Computed values

fluorine-passivated anatase TiO2(101), 5.2 terminal + 5.2 bridging F per nm², I atom (in H2ISi; bonded to Si) of reacted SiH2I2 (split into FH2ISi (with F from the slab, with no bond to the surface) and I (on Ti)), coverage 0.86 per nm²
functional: HSE06 ΔSCF on r²SCAN+rVV10 geometries
remark: not checked against measurements; other products may be lower
I 3d5/2 binding energy minus that of I bonded to Si in gaseous SiH2I2: -0.47 eV

clean (010) face of orthorhombic NiSi (Pnma, shortest axis b), I atom (bonded to Ti, and to Si of the surface) of intact adsorbed TiI4, coverage 0.89 per nm²
functional: RPBE ΔSCF on r²SCAN+rVV10 geometries
remark: not checked against measurements; the thin slab distorts; the surface is metastable, as it has a lower form; partly dissociated, with a bond stretched by over 18%; at best metastable, as a reacted form is lower
core-level I 3d5/2 binding-energy shift (relative to I bonded to Ti in gaseous titanium tetraiodide, after adding the adsorbate-free surface's work function): -2.27 eV